First-principles data

When an isolated system of one neutral potassium atom and one neutral silver atom (lowest-energy state found, with respect to the isolated atoms) is calculated with scalar-relativistic ωB97M-V (remark: not checked against measurements), the interaction potential at an internuclear distance of 1.2 Å is 54.59 eV, the interaction potential at an internuclear distance of 1.3 Å is 36.43 eV, the interaction potential at an internuclear distance of 1.4 Å is 24.29 eV, the interaction potential at an internuclear distance of 1.5 Å is 16.15 eV, the interaction potential at an internuclear distance of 1.6 Å is 10.70 eV and the interaction potential at an internuclear distance of 1.8 Å is 4.525 eV.
We ran transition-state theory on HSE06-D3(BJ)//r2SCAN+rVV10 on the reaction MoOF4 → MoOF3* + F* at a full inhibitor layer of (dimethylamino)trimethylsilane (bound by SiMe3(NMe2) + H* → SiC3H9* + C2H7N; 2.8 per nm²), less one molecule per cell, on amorphous SiO2 with 4.1 OH per nm² (1.45 nm² cell, gas at 10 Pa) (remark: not checked against measurements; an unconfirmed saddle; one patch of a glass that a learned potential made; the slab has a lower form; with estimated vibrations) and found that its log10 k$_{fwd}$ (k$_{fwd}$ in s⁻¹, adsorbed reactant) at 400 °C is 5.4.
We ran hybrid DFT (HSE06) on an O atom (bonded to 2 Si at 1.61 to 1.62 Å with an angle of 157°; 4.7 Å into the amorphous SiO2 from the interface) in a stack of SiO$_2$ on strained Si$_{0.5}$Ge$_{0.5}$(001) lattice-matched in plane to Si (remark: one small model of the interface; the alloy is an ordered stand-in) and found that its oxygen partial atomic charge (IAO scheme, ground state) is -0.92 e.
We ran RPBE + harmonic transition-state theory on rescaled rev-vdW-DF2 geometries and vibrations on inward diffusion of B at the Cu(111) surface (2.0 B atoms/nm², from its most stable site up to 2.15 Å deep to that 2.15 to 4.3 Å deep) (remark: not checked against measurements) and found that its common logarithm of the first-order rate constant (s⁻¹) at 200 °C is 0.7, its common logarithm of the first-order rate constant (s⁻¹) at 300 °C is 2.9 and its common logarithm of the first-order rate constant (s⁻¹) at 400 °C is 4.4.
We ran DFT (r2SCAN) on B diffusing interstitially in cubic molybdenum (Im-3m, no. 229) (at the top of the highest barrier on the 3D diffusion pathway, 4 Mo neighboring B) and found that its QTAIM atomic charge q(B) is -0.82 e and its QTAIM atomic basin volume of B is 8.8 Å^3.
When the H$_2$ interstitial in melt-quenched amorphous InGaZnO$_4$ (quench rate: 3 K/ps) (averaged over sites adjacent to voids, E$_F$ at the CBM, relative to H$_2$ gas) is calculated with hybrid DFT (HSE06) (remark: a learned potential made the glass; not checked against measurements), the formation energy of the 0 charge state without dissociation of H$_2$ is 0.29 eV.
We ran LC-ωPBE-D3(BJ)/SMD//B3LYP-D4 on the aqueous cleavage of the Si-Si bond of SiH2(OH)-SiH2BH3⁻ (a cluster model of boron-doped silicon) by HF2⁻ (3 further explicit waters, etchant at 1 mol/L, associative path) (remark: this method missed its lab check; no saddle was found, so a constrained structure stands in for it; continuum solvation is poor at so high a charge) and found that its relative Gibbs energy of TS1 (Si-F formation, 25 °C, separated reactants taken as zero) is 54.8 kJ/mol.
We ran B2GP-PLYP-D3(BJ)//ωB97X-D3(BJ) on gaseous Ir(NMe2)2⁺ (triplet, cation of: bis(dimethylamido)iridium) (remark: the singlet is spin-contaminated, so the true gap is probably about twice this; a ground state's spin is unsure) and found that its relative electronic energy of the singlet (triplet = 0) is 0.22 eV.
We ran r2SCAN+rVV10 on the reaction O-H* + Ru(EtCp)2 → O-Ru(EtCp)* + EtCpH (Ru(EtCp)2 = bis(ethylcyclopentadienyl)ruthenium) at a full inhibitor layer of bis(dimethylamino)dimethylsilane (bound by SiMe2(NMe2)2 + 2 H* → SiC4H13N* + C2H7N; 2.0 per nm²), less one molecule per cell, on amorphous WO3 with 4.1 OH per nm² (a model of tungsten's native oxide) (1.46 nm² cell) (remark: not checked against measurements; from a constrained structure, not a true saddle; one patch of a glass that a learned potential made) and found that its apparent activation energy relative to the separated reactants is 0.76 eV, its activation barrier from the adsorbed state is 1.85 eV and its ΔE‡ shift of the TS level by the inhibitor (inhibited − uninhibited, best site on each) is 0.89 eV.
When orthorhombic YNiSi (Pnma, no. 62) (r2SCAN-relaxed structure, b < a < c) is calculated with r2SCAN + spin-orbit coupling + Boltzmann transport with a constant mean free path (remark: the same calculation in r2SCAN missed its lab check; so anisotropic that a polycrystal's value can lie far from the mean), the ordinary R$_H$ at 295 K (H ∥ a, low-field limit, negative if electron-like) is 4.78 ×10⁻¹⁰ m³/C, the ordinary Hall effect (OHE) coefficient in a weak b-axis magnetic field at 295 K (negative for electrons) is -1.49 ×10⁻¹⁰ m³/C, the weak-field ordinary Hall constant at 295 K for a c-axis field (positive if hole-like) is 3.06 ×10⁻¹⁰ m³/C and the ordinary R$_H$ at 295 K (low-field limit, directional average, negative if electron-like) is 2.12 ×10⁻¹⁰ m³/C.
We ran BEEF-vdW on rev-vdW-DF2 geometries on an ordered monolayer of the phosphonic acid C8H19O3P (R-PO(OH)2 → RPO3H* + ½ H2, R = octyl) on pristine (111) facet of Au (remark: not checked against measurements; without the herringbone reconstruction; a small difference, which magnifies errors) and found that its differential reaction energy per molecule from 3.43 to 3.92 molecules/nm² (negative = favorable) is -0.1 eV and its differential reaction energy per molecule from 3.92 to 4.58 molecules/nm² (negative = favorable) is -0.4 eV.
We ran RPBE on a single Ir atom adsorbed on the Rh(111) surface at a biaxial tensile strain of 1.5% (remark: not checked against measurements; functionals disagree on its spin) and found that its activation energy for adatom hopping along the easiest direction is 0.260 eV.